Al$_3$PdZr$_2$ (10-10) (P6$_3$/mmc), 4.6 Å slab
functional: DFT-r2SCAN
WF: 3.79 eV

ordered Hf$_{0.5}$Zr$_{0.5}$STe (P2/m), freestanding sheet, N = 3 layers
functional: r²SCAN+D3(BJ)-ATM
remark: doubtful
WF: 5.11 eV

In$_2$Te$_3$ (indium(III) telluride), Sn at the In position (SnIn) (site 1 of 2) in a sheet, on 1 of 14 sublattice sites
functional: DFT-PBEsol
WF: 5.00 eV

Co2ZnAl3 (P4/mmm), (110) surface, 6.1 Å film
functional: DFT-PBEsol
WF: 4.70 eV

BaIn$_3$Zn (100) (I4mm), 4.7 Å slab
functional: DFT-HSE06
WF: 3.61 eV

CrPd4, (001) film, about 8 Å thick
functional: DFT-r2SCAN
remark: not the ground state
WF: 4.80 eV

GeLaPRu$_2$ (100) (I4mm), 8.3 Å slab
functional: DFT-PBEsol
WF: 4.12 eV

Sc3GaO (P63/mmc), (10-10) surface, 15.8 Å film
functional: HSEsol
WF: 4.00 eV

Ti2VSi6 (C222), (001) surface, 19.4 Å film
functional: DFT-PBEsol
WF: 3.73 eV

TiAl (titanium aluminide) (Pmma), (010) face, 9.7 Å slab
functional: DFT-PBEsol
WF: 4.04 eV

Mg4PdAu2, (0001) film, about 15 Å thick (on the ordered crystal's own axes)
functional: rev-vdW-DF2
WF: 3.67 eV

TiMoC2 (R-3m), (10-10) surface, 3.5 Å film
functional: DFT-r2SCAN
WF: 3.78 eV

ordered PdTeSe$_{0.5}$S$_{0.5}$, Cl at the Se position (ClSe) in a sheet, on 1 of 4 sublattice sites
functional: DFT (LDA)
remark: doubtful
WF: 6.20 eV

AgCa$_2$In (110) (Fm-3m), 5.3 Å slab
functional: DFT-HSE06
WF: 3.05 eV

AuIn$_2$Pd$_8$ (100) (C2/m), 13.4 Å slab
functional: vdW-DF-cx
WF: 4.39 eV

FePTi (10-10) (P-62m), 10.2 Å slab
functional: DFT-r2SCAN
remark: doubtful
WF: 3.64 eV

MgPt$_2$Si$_2$Y (11-20) (P-3m1), 8.4 Å slab
functional: DFT-PBEsol
WF: 4.34 eV

IrRh$_2$Zn (100) (I4/mmm), 5.7 Å slab
functional: DFT-r2SCAN
WF: 5.16 eV

Cu$_4$GaPd$_7$ (10-10) (P-3m1), 11.0 Å slab
functional: HISS
WF: 4.71 eV

C$_5$Nb$_2$TaV$_2$ (110) (C2/m), 11.6 Å slab
functional: DFT-PBEsol
WF: 4.25 eV

B$_6$MgSc$_2$, (10-10)-oriented film, ~14 Å slab cut parallel to {11-20} of the hexagonal parent structure, with Y occupying the outermost Sc sites
functional: optB88-vdW
WF: 3.13 eV

NiZn2Al6 (P-62m), (10-10) surface, 17.9 Å film
functional: MGGAC
WF: 4.62 eV

Hf$_3$Se$_{10}$Ta$_2$ (C2/m), freestanding sheet, layer number N = 1
functional: rVV10
WF: 5.28 eV

Fe$_4$Hf$_5$Nb (101) (P4/mmm), 9.2 Å slab
functional: N12
WF: 3.60 eV

MoPd$_4$ (10-11) (R-3m), 7.1 Å slab
functional: DFT-r2SCAN
WF: 4.78 eV

Ag$_2$F$_8$Rh (001) (C2/m), 8.7 Å slab
functional: DFT-r2SCAN
remark: doubtful
WF: 7.65 eV

Ga$_2$In$_2$La$_3$ (001) (C2/m), 7.8 Å slab
functional: DFT-HSE06
WF: 3.24 eV

Si$_2$WZr$_2$ (100) (P4/mbm), 6.7 Å slab
functional: DFT-PBEsol
WF: 3.97 eV

AuNb$_8$ (110) (I4/mmm), 20.5 Å slab
functional: DFT (LDA)
WF: 4.29 eV

In$_5$Ti$_2$, (100)-oriented film, t ≈ 10 Å, outermost In atoms replaced with Zn
functional: DFT-PBEsol
WF: 4.01 eV

Fe$_7$Mn (100) (I4/mmm), 9.9 Å slab
functional: DFT-HSE06
remark: doubtful
WF: 4.85 eV

AgCu$_2$Ni (100) (I4/mmm), 5.6 Å slab
functional: r²SCAN+rVV10
WF: 4.69 eV